DFT-r2SCAN gives Ru at the Cu(111)/α-Al2O3(0001) coincidence interface with O-terminated α-Al2O3 (solute occupying the most open Cu site, one per 0.72 nm², surface cells matched 13:4, rotated by 13.9°, Al2O3 strained -4.2% and -4.2%) (remark: not checked against measurements; an idealized interface, with no sites tried inside the Al2O3; the host has moments that may be an artifact) a segregation energy from a substitutional site in bulk Cu (negative if bound) of 0.13 eV.

DFT-r2SCAN gives Ni at the Σ13 (431)[-111] symmetric tilt grain boundary in fcc Cu (Cu substitutional site, 2.8 Å off the boundary plane, 1 solute/0.98 nm²) (remark: this method missed its lab check) a segregation energy from a substitutional site in bulk Cu (negative if bound) of 0.05 eV.

DFT-r2SCAN predicts that calcium at the coincidence-lattice interface between the (111) face of Cu and the (0001) face of Ru (1 solute per 0.72 nm², 13:12 surface unit cell match, twist angle 16.1°, Ru strain -2.7% and -2.7%) (remark: not checked against measurements; an idealized interface, with no sites tried inside the Ru) has a segregation energy from a substitutional site in bulk Cu (negative if bound) (most stable site) of -0.54 eV.

DFT-PBEsol predicts that Ga at the coincidence-site-lattice (CSL) interface of Cu(111) and trigonal Ta2N(0001) with Ta termination (areal solute density 1/0.72 nm⁻², commensurate 13:9 surface cells, θ = 13.9°, ε(Ta2N) = -1.2%, -1.2%) (remark: not checked against measurements; an idealized interface, with no sites tried inside the Ta2N) has a segregation energy from a substitutional site in bulk Cu (negative if bound) (most stable site) of -0.13 eV.

DFT-r2SCAN gives phosphorus at the coincidence-lattice interface between the (111) face of Cu and the (0001) face of Ti (solute on the most open Cu site, 0.66 nm² per solute atom, 4:3 surface-cell match, 30° rotation, Ti strain -0.6% and -0.6%) (remark: not checked against measurements; an idealized interface, with no sites tried inside the Ti) a segregation energy from a substitutional site in bulk Cu (negative if bound) of -0.61 eV.

DFT-PBEsol gives Mg at the coincidence interface of Cu(111) with W(110) (one solute atom per 1.11 nm², matched at 10:8 surface cells, rotated by 5.3°, W strained by -0.3% and -2.3%) (remark: not checked against measurements; an idealized interface, with no sites tried inside the W) a segregation energy from a substitutional site in bulk Cu (negative if bound) (most stable site) of -0.10 eV.

DFT-r2SCAN gives Zr at the coincidence-site interface joining Cu(001) to TiN(001) (solute replacing Cu, d = 1.3 Å from the interface plane, solute density 1/0.83 nm⁻², coincidence cell 13:9, twist 33.7°, ε(TiN) = 1.5%, 1.5%) (remark: not checked against measurements; an idealized interface, with no sites tried inside the TiN) a segregation energy from a substitutional site in bulk Cu (negative if bound) of -1.30 eV.

RPBE+D4 predicts that Co at the coincidence interface of Cu(111) with two sheets of 2H-MoS2 (areal solute density 1/1.04 nm⁻², commensurate 19:12 surface cells, θ = 6.6°, ε(MoS2) = -0.2%, -0.2%) (remark: not checked against measurements; an idealized interface, with no sites tried inside the MoS2) has a segregation energy from a substitutional site in bulk Cu (negative if bound) (most stable site) of -0.58 eV.

DFT-r2SCAN gives interfacial Be in the Cu(111)/Si3N4(0001) coincidence interface (beta polymorph of Si3N4) (on the highest-compression Cu site, 1 solute per 0.50 nm², 9:1 surface-cell ratio, 0° in-plane rotation, Si3N4 under -0.3% and -0.3% strain) (remark: not checked against measurements; an idealized interface, with no sites tried inside the Si3N4) a segregation energy from a substitutional site in bulk Cu (negative if bound) of 0.04 eV.

DFT-r2SCAN gives interfacial Ca in the Cu(111)/bcc-Ta(110) coincidence-lattice supercell (solute on the most open Cu site, 0.78 nm² per solute atom, 14:10 surface-cell match, 10.2° rotation, Ta strain 3.1% and -2.7%) (remark: not checked against measurements; an idealized interface, with no sites tried inside the Ta) a segregation energy from a substitutional site in bulk Cu (negative if bound) of 0.11 eV.